Computed values

uncovered Ru(0001) compared with a SiOCH surrogate, methylated amorphous SiO2 carrying 2.8 Si-bound CH3 and 1.4 OH per nm², initial uptake of RuO4 after the inhibitor 3-hexyne (100 Pa; a layer with a one-molecule gap in each cell wherever it stays), gas-phase precursor at a pressure of 10 Pa
functional: transition-state theory on r2SCAN+rVV10 (no better than guessing on published processes)
remark: this method missed its lab check on sticking probabilities; first steps on ideal surfaces, not a film's selectivity; one patch of a glass that a learned potential made; the slab may have a lower form; this approach missed its lab check on selectivity; uptake on Ru(0001) may be too high; uptake on SiOCH may be too low
log10 of the uptake selectivity for Ru(0001) over SiOCH (ratio of rates) at 150 °C: 13.2
log10 of the uptake selectivity for Ru(0001) over SiOCH (ratio of rates) at 250 °C: 11.5
log10 of the uptake selectivity for Ru(0001) over SiOCH (ratio of rates) at 350 °C: 10.2